First-principles data

Q: What does LAK give for PbZrO3 (Pm-3m) (on the lattice of PbTiO3)?
A: The frequency of the lowest Γ-point optical mode (negative values denote imaginary frequencies) is -187.8 cm-1.

Task: estimate the GGA-PBEsol result for TaRu (#166).
Answer: calculated VBM–CBM gap 0.0 eV

Task: estimate the LAK result for V2H (#141) (-2% biaxial strain in the (001) plane).
Answer: calculated VBM–CBM gap 0.0 eV
Experiment gives unstrained VH0.5 (alloy) a band gap of 0 eV (a metal, no gap).

Q: What does r²SCAN give for Bi2RuFeO6 (#12) (at 1.5 GPa)?
A: The average volume per atom is 13 Å^3/atom.

Q: What does WC give for AgCo2Ni (#99)?
A: The calculated VBM–CBM gap is 0.0 eV.

Task: estimate the GGA-PBEsol result for AuAg9In2 (#123) (+1.2% biaxial strain in the (100) plane).
Answer: average volume per atom 18 Å^3/atom

Task: estimate the r²SCAN result for ZrPdTe2S2 (#10).
Answer: cell length a 6.142 angstrom, b-axis length 3.729 angstrom, c 6.341 angstrom, D_calc 5.914 g cm⁻³, mean distance to the closest neighbouring atom 2.605 angstrom and conventional unit-cell parameter β 91.65 °

Q: What does PET-MAD-S 1.6 (machine-learned potential) give for CdSiAs2 (#160)?
A: The VRH shear modulus G is 22.84 GPa, the Young's modulus (Voigt–Reuss–Hill average) is 60.58 GPa, the single-crystal elastic constant C11 is 84.96 GPa, the single-crystal elastic constant C12 is 46.28 GPa, the single-crystal elastic constant C13 is 37.18 GPa and the single-crystal elastic constant C33 is 114.7 GPa.

Task: estimate the HSE result for an atomically thin sheet of TiOBr (remark: doubtful: this k-mesh is coarse for a metal).
Answer: work function φ 4.6 eV

Task: estimate the GGA-PBE result for CsAuC2N2 (R-3).
Answer: ΔHf -0.2 eV atom⁻¹

Task: estimate the MACE-MPA-0 (machine-learned potential) result for Hf3ZrC3As (#47).
Answer: VRH shear modulus G 124.2 GPa, Young's modulus (Voigt–Reuss–Hill average) 306.9 GPa, ν (Hill average) 0.235, longitudinal wave velocity of the polycrystalline aggregate 5.819 km/s, transverse sound velocity vt of the polycrystalline aggregate 3.424 km/s and ΘD (elastic) 463.8 K

Task: estimate the GGA-PBE result for HfZr2O6 (#71) (remark: doubtful).
Answer: directionally averaged hole effective mass (harmonic mean) 0.711 mₑ